First-principles data

vdW-DF-C09 gives hexagonal NbSe2 in P6_3/mmc a DOS near EF (about ±0.2 eV) of 0.935 states/eV per atom. LDA (VWN) gives rhombohedral ClZr in R-3m (remark: doubtful) a DOS near EF (about ±0.2 eV) of 0.248 states/eV per atom.